First-principles data

Y8C2BiSb3 (space group Amm2)
functional: HSE06 hybrid DFT
remark: doubtful: the smearing may have much effect on the result
E_mix (ref. Y4CSb2 and Y4CBi2, both I4/mmm): 0.460 meV atom⁻¹